- NiGeAsO6 (P-31c, No. 163): r²SCAN+U distance between the nearest arsenic and oxygen atoms 1.83 Å, distance between the nearest germanium and oxygen atoms 1.88 Å, distance between the nearest nickel and oxygen atoms 2.06 Å